crystal & symmetry & system & theory & remark & result \\
\hline
CuIrZr & Cmcm & under 10 GPa pressure & HSE06 & - & lowest optical-branch frequency at the BZ center (negative for an imaginary mode) 91.83 cm⁻¹ \\
LiClF$_{2}$ & R$\bar{3}$m & - & r2SCAN & - & lowest optical-branch frequency at the BZ center (negative for an imaginary mode) 128.8 cm⁻¹; orientationally averaged electronic relative permittivity ε$_{r}$,∞ 2.564; long-wavelength index of refraction (isotropic average) 1.601; double refraction (n$_{e}$ − n$_{o}$) 0.420 \\
AlGa$_{2}$InSb$_{4}$ & R3m & - & PBEsol & - & lowest optical-branch frequency at the BZ center (negative for an imaginary mode) 30.53 cm⁻¹ \\
ZnIrBa$_{2}$N & P4/mmm & uniaxial [110] strain of +1% & rev-vdW-DF2 & - & lowest optical-branch frequency at the BZ center (negative for an imaginary mode) 17.71 cm⁻¹ \\
Zn$_{6}$Te$_{5}$S & Cm & biaxially strained by +1% in the (001) plane & PET-MAD-S 1.6+D3(BJ) (machine-learned potential) & - & lowest optical-branch frequency at the BZ center (negative for an imaginary mode) 40.47 cm⁻¹ \\
orpiment (As$_{2}$S$_{3}$) & - & - & rVV10 & - & lowest optical-branch frequency at the BZ center (negative for an imaginary mode) 23.43 cm⁻¹ \\
Sn$_{2}$CuAu$_{2}$Co & Immm & - & HSE06 & not the ground state; doubtful & lowest optical-branch frequency at the BZ center (negative for an imaginary mode) 48.46 cm⁻¹ \\
NiTiAs & P6$_{3}$/mmc & constrained to the HfNiAs lattice & r2SCAN & - & lowest optical-branch frequency at the BZ center (negative for an imaginary mode) -35.99 cm⁻¹ \\
BiOsBa$_{2}$O$_{6}$ & R$\bar{3}$ & uniaxial [1$\bar{1}$00] strain of +0.75% & MACE-MPA-0 (machine-learned potential) & not the ground state & lowest optical-branch frequency at the BZ center (negative for an imaginary mode) 45.38 cm⁻¹ \\
CaKRbH$_{4}$ & I4mm & - & BEEF-vdW & - & lowest optical-branch frequency at the BZ center (negative for an imaginary mode) 66.85 cm⁻¹ \\
Ac$_{2}$SrS$_{2}$H$_{4}$ & I4/mmm & - & SevenNet-0 (machine-learned potential) & - & lowest optical-branch frequency at the BZ center (negative for an imaginary mode) 59.92 cm⁻¹ \\
Ba4Zr3PbO12 & Im-3m & +0.8% uniaxial strain along [111] & r2SCAN & - & lowest optical-branch frequency at the BZ center (negative for an imaginary mode) 52.70 cm⁻¹ \\
TlK$_{2}$AsCl$_{6}$ & R3 & biaxially strained by +0.8% in the (11$\bar{2}$0) plane & HSE06 & - & lowest optical-branch frequency at the BZ center (negative for an imaginary mode) 21.40 cm⁻¹ \\
In3BP3Sb & P3m1 & on the lattice of Ga3BP3Sb & PBEsol & - & lowest optical-branch frequency at the BZ center (negative for an imaginary mode) -79.37 cm⁻¹ \\
ZnCuNiZr & F$\bar{4}$3m & - & PET-OMat-S (machine-learned potential) & - & lowest optical-branch frequency at the BZ center (negative for an imaginary mode) 108.0 cm⁻¹ \\
Sn$_{2}$SeTe & R$\bar{3}$m & - & r2SCAN & - & lowest optical-branch frequency at the BZ center (negative for an imaginary mode) -53.50 cm⁻¹ \\
VB$_{2}$ & P6$_{3}$/mmc & - & r2SCAN & - & lowest optical-branch frequency at the BZ center (negative for an imaginary mode) 153.8 cm⁻¹ \\
Sr2Ag6AlGa3 & P-6m2 & - & PBEsol & - & lowest optical-branch frequency at the BZ center (negative for an imaginary mode) 57.16 cm⁻¹ \\
CrRbS$_{2}$ & R3m & biaxially strained by -1% in the (10$\bar{1}$0) plane & HSE06 & - & lowest optical-branch frequency at the BZ center (negative for an imaginary mode) 87.27 cm⁻¹ \\
SiNH$_{6}$F & R3m & - & vdW-DF3-opt1 & - & lowest optical-branch frequency at the BZ center (negative for an imaginary mode) -246.5 cm⁻¹ \\
Y$_{2}$La$_{2}$O$_{4}$TeSe & Amm2 & (001) in-plane biaxial strain of +2%, no out-of-plane cell relaxation & PBEsol & - & lowest optical-branch frequency at the BZ center (negative for an imaginary mode) 43.10 cm⁻¹; orientationally averaged electronic relative permittivity ε$_{r}$,∞ 6.718; long-wavelength index of refraction (isotropic average) 2.592 \\
β-ZrNBr & - & - & HSE06+D3(BJ) & - & lowest optical-branch frequency at the BZ center (negative for an imaginary mode) 90.30 cm⁻¹ \\
ZrMgBaSe$_{4}$ & P4/nbm & biaxially strained by +2.4% in the (001) plane & PET-OMat-S (machine-learned potential) & - & lowest optical-branch frequency at the BZ center (negative for an imaginary mode) 35.79 cm⁻¹ \\
LiRh$_{2}$Ti & P4/mmm & - & PBEsol & - & lowest optical-branch frequency at the BZ center (negative for an imaginary mode) 132.9 cm⁻¹; basal-plane ρ$_{e}$-ph at 300 K 6.553 μΩ-cm; 300 K lattice-scattering resistivity along c 6.167 μΩ-cm; electron-phonon coupling parameter 0.176; electron mean free path (EMFP) at 300 K 17.77 nm \\